Within HISS, N on Si's site near the interface of SiO2 on Si(001) (model 3) (3.9 Å into the Si from interface 1) (remark: one site in one model; the same calculation in HSE06 missed its lab check) is found to have a defect level (+1/0) above EV of silicon of 0.05 eV and a defect level (0/-1) above EV of silicon of 1.01 eV.